Calculated properties

crystal, space group, theory, D(E) averaged from about 0.4 eV below to about 0.4 eV above E_F [states/eV per atom]
YScIn6, P4/mmm, MS-B86bl, 0.421